Calculated properties

formula	symmetry	case	method	remark	smallest-magnitude principal value of the ⁶⁹Ga hyperfine tensor [MHz]	⁶⁹Ga A-tensor eigenvalue of intermediate magnitude [MHz]	⁶⁹Ga principal hyperfine coupling constant (largest in magnitude) [MHz]
wurtzite GaN	P63mc	Ga on N's site, charge +3, spin 1/2, about Cs symmetry, nucleus: Ga with 3 N at 1.88 to 1.93 Å and 1 Ga at 2.38 Å, 2.38 Å from the atom with the most spin	HSE06	this charge is never the stable one; the isotropic part lacks core polarization	58.6	58.9	196
beta-Ga2O3	C2/m	interstitial O next to interstitial O, charge -1, spin 1/2, about Ci symmetry, nucleus: Ga with 6 O at 1.93 to 2.13 Å, 2.6 Å from the atom with the most spin, mean of 2 alike	HSE06	this charge is never the stable one; the isotropic part lacks core polarization	-2.74	-5.11	-5.59
IGZO	P2/m	vanadium dopant on a Ga site, Ga and Zn ordered in rows, charge +1, spin 1/2, about Cs symmetry, nucleus: Ga with 4 O at 1.85 to 1.87 Å, 3.23 Å from the atom with the most spin	HSE06	the isotropic part lacks core polarization	1.24	1.35	2.73
zinc-blende gallium arsenide	F-43m	As self-interstitial, charge 0, spin 1/2, about Cs symmetry, nucleus: Ga with 5 As at 2.44 to 2.72 Å, 2.72 Å from the atom with the most spin, mean of 2 alike	HSE06	the isotropic part lacks core polarization	-81.8	-82.8	-93.0
zinc-blende gallium phosphide	F-43m	P monovacancy, charge -2, spin 1/2, about C2 symmetry, nucleus: Ga with 4 P at 2.37 to 2.39 Å, 4.26 Å from the atom with the most spin, mean of 2 alike	HSE06	this charge is never the stable one; the isotropic part lacks core polarization	172	174	191